{"formula": "chlorine-functionalized SiO2(101) in the α-cristobalite phase with 4.9 Cl per nm²", "case": "Mo(CO)6 adsorbed, lateral cell area: 1.63 nm²", "xc": "optB88-vdW//r2SCAN+rVV10", "remark": "not checked against measurements", "molecular adsorption energy (negative if bound) [eV]": -0.60}